First-principles data

When Co3Ni2Si10 (space group No. 71) is calculated with SevenNet-l3i5 (machine-learned potential) (remark: without LO-TO splitting), the highest optical phonon frequency at Γ is 430 1/cm.
We ran SevenNet-l3i5 (machine-learned potential) on PbHfO3 (space group I4/mcm) and found that its formation energy from the elements is -2.6 eV/atom.
We ran PET-OMAD-S (machine-learned potential) on AsGa3In2N6 (space group No. 156) and found that its shear modulus (VRH average) is 45.12 GPa, its Hill-averaged Young's modulus is 122.4 GPa, its single-crystal elastic constant C11 is 200.3 GPa, its single-crystal elastic constant C12 is 141.7 GPa, its single-crystal elastic constant C13 is 85.28 GPa and its single-crystal elastic constant C33 is 250.9 GPa.
When Ge3Si6Sn7 (space group No. 6) is calculated with r2SCAN, the shortest bond length from Ge to its first coordination sphere is 2.475 Å and the largest Ge–ligand distance in the first coordination shell is 2.685 Å.
When Al2NP (space group No. 115) is calculated with PBEsol, the single-crystal elastic constant C44 is 80.38 GPa.
We ran r2SCAN on Sn5Ge11 (space group Pm) and found that its formation energy from the elements is 0.1 eV/atom.
We ran PBE on Al3InP4 (space group No. 38) (+2.25% uniaxial strain along [100], other dimensions held) and found that its mean nearest-neighbor separation is 2.413 Å, its shortest bond length from P to its first coordination sphere is 2.371 Å and its largest P–ligand distance in the first coordination shell is 2.550 Å.
We ran PBEsol on GeNiPtSi (space group No. 31) and found that its largest Ni–ligand distance in the first coordination shell is 3.008 Å.